First-principles data

We ran PBE0-D3(BJ)//ωB97X-D3(BJ) on the gas-phase ligand exchange Pt(CH3)3Cp + AlCl3 → Pt(CH3)2CpCl + Al(CH3)Cl2 (remark: not checked against measurements; a lower saddle may exist) and found that its activation enthalpy at 298 K (from separated reactants, singlet path) is 68.1 kJ/mol.
When the gas-phase abstraction Sc(N(CH3)2)3 + H → Sc(CH3NCH2)(N(CH3)2)2 + H2 is calculated with PBE0-D3(BJ)//ωB97X-D3(BJ) (remark: the same calculation in ωB97M-V missed its lab check on activation energies), the activation enthalpy at 298 K (from separated reactants, doublet path) is -42.8 kJ/mol.